* Zr3TiN4 in Pmmm: GGA-PBE density of states within about 0.2 eV of the Fermi level 0.381 states/eV per atom